According to GGA-PBE, orthorhombic AgAl in Pmmn has a lattice constant a of 3.090 Å, a b-axis length of 3.943 Å, a unit-cell parameter c of 5.532 Å, a volumetric mass density of 6.646 g cm⁻³ and a mean distance to the closest neighbouring atom of 2.722 Å.

At the PET-OMAD-S (machine-learned potential) level, orthorhombic Hf4CN2 in Cmme shows an enthalpy of formation of -1.45 eV/atom.

According to GGA-PBE, tetragonal Sr2TiSnO6 in P4/mbm has a volumetric mass density of 5.625 g cm⁻³, a mean distance to the closest neighbouring atom of 2.126 Å, a lattice constant a of 5.646 Å and a unit-cell parameter c of 8.110 Å.

According to GGA-PBEsol, orthorhombic Ag2PbGeTe4 in Ama2 (biaxial ε_∥ = -1.6%, (001) plane) (remark: doubtful: the gap is so narrow that the bands may be inverted) has an effective mass of electrons of 0.30 m₀.

According to PET-OMat-S (machine-learned potential), orthorhombic VGeO4 in Cmmm has a lowest optical-branch frequency at the BZ center (negative for an imaginary mode) of 134.3 cm-1.

According to HSE06@PBE, a two-dimensional structure of HfZrSe4 has an E_vac − E_CBM of 4.67 eV.

According to PBE+D3(BJ), NbSbBr in P3m1 (-1% biaxial strain in the (0001) plane) has a mean density of states in a window of roughly ±0.2 eV centred on E_F of 0.597 states/eV per atom, a Fermi velocity averaged over the Fermi surface of 3.898 10⁵ m/s, a strain energy of 2.622 meV per atom and a mean biaxial stress (tension positive) of -1.871 GPa.

At the RPBE level, trigonal B2NP in P3m1 shows a harmonic mean of the directional hole effective masses of 0.326 m₀.